DFT results

PtSeBr (C2/m) by HLE16 => CBM effective mass 0.73 m_e